First-principles data

Crystal  Symmetry  Case  Functional  Remark  Result  measured
orthorhombic RaSrCdSb$_{2}$  Cmc2$_{1}$  (010) face, 9.4 Å slab  PBEsol  -  electron affinity χ 2.12 eV  -
Hf5TaW2C8  P2/m  -  r2SCAN  -  N(E) within ~0.4 eV of E$_{F}$ 0.246 states/eV per atom; energy of mixing ΔE$_{mix}$ (reference states: Ta$_{3}$WC$_{4}$ and Hf$_{3}$WC$_{4}$, both in space group R-3m) -21.41 meV atom⁻¹  -
trigonal Pb$_{2}$GeBr$_{6}$  P-31m  -  GLLB-SC  -  average electron effective mass 0.45 m0  -
orthorhombic Ca$_{5}$Si$_{2}$Bi  Fmmm  $\mathrm{Ca_{i}}^{×}$ defect, calculated in a cell of 32 atoms  PBEsol  doubtful: the average over energy may be far from the value at the Fermi level itself, and can even change the other way  N(E) within ~0.4 eV of E$_{F}$ 0.479 states/eV per atom  -
CsVS2  C2/c  -  LDA  doubtful  spin polarization near the Fermi level -49.91 %  -
tetragonal CsK$_{2}$InBr$_{4}$  I4/mmm  -  HSE06  -  stiffness matrix element C44 3.97 GPa; Poisson's ratio ν$_{H}$ in the Hill approximation 0.298; polycrystalline longitudinal elastic wave velocity v$_{l}$ 2.599 km s⁻¹; polycrystalline shear wave velocity 1.395 km s⁻¹; θ$_{D}$ from elastic constants 134.8 K  -
orthorhombic VRh  Cmmm  (100) face, 8.6 Å slab  PBEsol  -  work function φ 4.62 eV  -
bct tin  I4/mmm  (101) face, 15.4 Å slab  r2SCAN  -  computed band gap 0.00 eV  bulk Sn (α): band gap = 0.0 eV (300 K, direct)
tetragonal Fe$_{3}$PtNi$_{4}$  I4/mmm  $\mathrm{Ni_{Pt}}^{×}$ defect, 32-atom supercell, referenced to the pure elements  r2SCAN  -  energy of formation 0.55 eV  -
trigonal ScAgTe$_{2}$  P-3m1  -  PET-MAD-S 1.6+D3(BJ) (machine-learned potential)  -  stiffness matrix element C44 10.85 GPa; Poisson's ratio ν$_{H}$ in the Hill approximation 0.396; polycrystalline longitudinal elastic wave velocity v$_{l}$ 3.402 km s⁻¹; polycrystalline shear wave velocity 1.414 km s⁻¹; θ$_{D}$ from elastic constants 161.3 K  -
trigonal TlSbTeO$_{6}$  P312  (11-20) face, 5.3 Å slab  r²SCAN+SOC  doubtful: it includes the strain energy of another functional's geometry  E$_{surf}$ 0.73 J/m2  -
monoclinic Cr$_{2}$MnZnF$_{8}$  C2/m  -  PBEsol  not the ground state  Voigt–Reuss–Hill shear modulus 26.08 GPa; Young's modulus E in the Hill approximation 71.08 GPa; maximum site-projected spin moment 4.295 Bohr magnetons; Poisson's ratio ν$_{H}$ in the Hill approximation 0.363; polycrystalline longitudinal elastic wave velocity v$_{l}$ 5.405 km s⁻¹; polycrystalline shear wave velocity 2.507 km s⁻¹  -
rhombohedral Ba$_{2}$Pt$_{6}$GeAs  R-3m  (11-20) face, 6.7 Å slab  r2SCAN  -  avg. NN distance r$_{NN}$ 2.592 Å; film thickness measured between the outermost atomic centers 5.600 Å; smallest interatomic separation 2.445 Å  -
triclinic KHSe$_{3}$  P-1  -  HSEsol  -  computed smallest direct gap 1.667 eV  -
tetragonal Li$_{2}$BaGeO$_{4}$  I-42m  (100) face, 10.8 Å slab  HSE06  -  electron affinity χ 2.28 eV  -
hexagonal La$_{3}$RhAg$_{2}$In$_{3}$  P-62m  (10-10) face, 6.5 Å slab  PET-OMAD-S (machine-learned potential)  -  E$_{surf}$ 0.83 J/m2  -
NbWCo6  P-6m2  neutral Co vacancy (site 2 of 2), 24-atom cell, from the pure elements  PBEsol  -  energy of formation 2.24 eV  -
tetragonal Nb$_{3}$Au$_{2}$  I4/mmm  $\mathrm{Ru_{Au}}$ defect, substituted fraction x = 1/10  r²SCAN+rVV10  -  substitutional energy 0.51 eV  -
rhombohedral Pb$_{3}$SnO$_{6}$  R-3  (11-20) face, 8.9 Å slab  HSEsol  doubtful: the cells may differ in a second way, such as a distortion that only some of them made, so their differences needn't come from the stated change  computed smallest direct gap 2.228 eV  -
HfTaSi  I4/mmm  (001) surface, 7.2 Å film  r2SCAN  -  work function φ 3.28 eV  -
orthorhombic ScCoP  Pnma  (010) face, 9.3 Å slab  r2SCAN  -  work function φ 3.92 eV  -
Co8Ni2Pt  C2/m  -  PBEsol  -  magnetization M 1.36 Bohr magnetons per atom  -
tetragonal Sr$_{2}$Ag$_{3}$ZnAl$_{4}$  P-4m2  -  PBEsol  -  N(E) within ~0.4 eV of E$_{F}$ 0.475 states/eV per atom  -
CdHg2S2Se  Cmc21  (010) surface, 10.9 Å film  PET-MAD-S 1.6 (machine-learned potential)  -  E$_{surf}$ 0.25 J/m2  -
magnesium aluminate spinel  -  $\mathrm{Ni_{Mg}}$ defect, substituted fraction x = 1/8  r2SCAN  doubtful: the run may have ended in a false, metastable or unconverged electronic or spin state  computed maximum gap around the Fermi energy 2.877 eV; computed electronic gap between occupied and empty levels 0.000 eV  -
MoReS3Te  Pmn21  -  r²SCAN+D3(BJ)-ATM  -  volume per atom 19.6 Å³ per atom  -
hexagonal PdAu$_{6}$Sn  P-6m2  -  PBEsol  -  N(E) within ~0.4 eV of E$_{F}$ 0.335 states/eV per atom  -
trigonal MgGeSb$_{2}$  P3m1  -  r2SCAN  -  volume per atom 32.0 Å³ per atom  -
rhombohedral Ga$_{4}$BAs$_{4}$Sb  R3m  -  PET-OMat-S (machine-learned potential)  -  bulk modulus B$_{0}$ 61 GPa  -
MoP  P-6m2  Zn substituting for Mo, 1 in 27  r2SCAN  -  N(E) within ~0.4 eV of E$_{F}$ 0.383 states/eV per atom  -
orthorhombic Ge$_{7}$C  Imm2  $\mathrm{C_{Ge}}^{×}$ defect (site 2 of 7), in the carbon-rich limit, using a cell of 32 atoms  PET-MAD-S 1.6 (machine-learned potential)  -  energy of formation 2.54 eV  -
La2OSeF2  R-3m  -  r2SCAN  -  computed maximum gap around the Fermi energy 3.072 eV; computed electronic gap between occupied and empty levels 3.072 eV  -